DFT results

crystal	symmetry	system	theory	remark	surface energy γ [J m-2]
CoMgO3(0001) slab	No. 148	film thickness 9.0 Å	PBEsol+SOC	doubtful: it includes the strain energy of another functional's geometry	0.83
Rh5W(10-10) slab	No. 189	film thickness 8.1 Å	MACE-MPA-0 (machine-learned potential)	-	2.54
MnRhP	Pnma	(001) surface, 10.5 Å film	PET-OMat-S (machine-learned potential)	-	1.47
ZnLaSi(11-20) slab	No. 187	film thickness 16.7 Å	DFT-PBEsol	-	1.42